Calculated properties

formula, space group, method, ρ(300 K) [μΩ cm]
GaLi2Pt, "F-43m, No. 216", r2SCAN, 8.7
CSnTi2 MAX phase, -, r2SCAN, 14.0